Calculated properties

AlAs [F-43m], recoiling Al atom, bonded to 4 As, 144-atom cell at 0 K, kicked along [0.34 0.92 -1], 49° from pointing at a bonded neighbour, on a line that passes 1.0 Å from the Al atom 3.9 Å ahead by r2SCAN molecular dynamics (remark: not checked against measurements; from the kinematics of one head-on collision with a free atom) => kinematic threshold energy E_th of incident Xe ions for any lasting lattice damage 16.8 eV, minimum incident electron energy to transfer the threshold displacement energy (any surviving defect) 106 keV
antimony(III) telluride, Te recoil, tetradymite structure, PKA bonded to 3 Sb, 140-atom supercell at 0 K, r2SCAN+rVV10 lattice, recoil about 3° off a bond axis, pointing toward that neighbour, 3° from the nearest bond direction, 53° from the c axis, impact parameter 0.2 Å with the Sb atom 3.0 Å ahead by r2SCAN molecular dynamics (remark: not checked against measurements; may depend on the cell's size, as an interstitial ended nearer an image of its vacancy; a replacement chain ran right across the periodic cell, so a large crystal's damage may differ; from the kinematics of one head-on collision with a free atom) => kinematic threshold energy E_th of incident Xe ions for any lasting lattice damage 34.2 eV, minimum incident electron energy to transfer the threshold displacement energy (any surviving defect) 1000 keV
tungsten disulfide, W recoil, 2H form, struck atom bound to 6 sulfur atoms, supercell of 150 atoms at 0 K on the r2SCAN+rVV10 lattice, initial momentum approx. 3° off [-1010] and 38° off the direction toward a bonded neighbour, its line passing 1.5 Å from the S site 1.9 Å further on by r2SCAN molecular dynamics (remark: not checked against measurements; may be off, as a trajectory didn't conserve energy well; from the kinematics of one head-on collision with a free atom) => kinematic threshold energy E_th of incident Xe ions for any lasting lattice damage 32.0 eV, minimum incident electron energy to transfer the threshold displacement energy (any surviving defect) 1200 keV
indium phosphide [F-43m], P recoil, T = 0 K, N = 144 atoms, CN = 4 (In), PKA direction [0.75 0.4 1], 54° off the PKA→In bond vector, impact parameter b = 1.4 Å to P 3.9 Å ahead by r2SCAN molecular dynamics (remark: not checked against measurements; may be off, as a trajectory didn't conserve energy well; from the kinematics of one head-on collision with a free atom) => kinematic threshold energy E_th of incident Xe ions for any lasting lattice damage 16.8 eV, minimum incident electron energy to transfer the threshold displacement energy (any surviving defect) 130 keV
aluminum oxide, Al recoil, corundum-type, 6-fold O coordination, 190-atom cell, T = 0 K, launched along [0.22 -0.47 0.25 1] at 41° to the vector to a bonded neighbor, aimed to pass 0.7 Å from the Al atom 2.6 Å ahead by r2SCAN molecular dynamics (remark: this method missed its lab check in oxides; not every stronger kick left damage; from the kinematics of one head-on collision with a free atom) => kinematic threshold energy E_th of incident Xe ions for any lasting lattice damage 66.1 eV, minimum incident electron energy to transfer the threshold displacement energy (any surviving defect) 344 keV